First-principles data

At the r²SCAN level, an In atom (bonded to 5 O at 2.04 to 2.23 Å) (the lower in coupling of 2 such) in amorphous InGaZnO4 of low density (4.75 g/cm³) (defect-free, quenched sample 8) (remark: such values missed their lab check, which had only other elements; a learned potential made the glass) shows a ¹¹⁵In C_Q of -305 MHz and a η (EFG) of 0.62.